{"formula": "ZnSn2Se3", "sg": "I4/mmm", "xc": "DFT (LDA)", "volume [A^3/atom]": 23}